Calculated properties

## tetragonal Zr4TaC4 (space group I4/m)
HISS+SOC results
theoretical band gap: 0.00 eV

## tetragonal Ru2Ir9Co (space group P4/mmm), at 1.5 GPa
PBEsol+DMFT results
theoretical band gap: 0.00 eV

## cubic Ge3P4 (space group P-43m)
B3LYP results
theoretical band gap: 1.43 eV

## rock-salt ZnTe (space group Fm-3m)
N12-SX results
theoretical band gap: 0.00 eV
experimental value: ZnTe (cubic, F-43m): band gap = 2.26 eV (300 K)

## hexagonal CsRbPdGe2 (space group P-6m2)
HISS+SOC results
theoretical band gap: 0.93 eV

## Sn3Ge3Se2Te4 (space group Cm)
HSE06 results
theoretical band gap: 0.53 eV

## monoclinic BaCuN (space group C2/c)
PBEsol results
theoretical band gap: 0.00 eV

## orthorhombic ScInTe3 (space group Cmc2_1), -3% uniaxial strain along [100]
r2SCAN+D3(BJ) results
theoretical band gap: 0.60 eV